Crystal, Space group, Theory, Magnetization M [Bohr magnetons per atom]
LaRh3Ga2, "P6/mmm, #191", r²SCAN, 0.00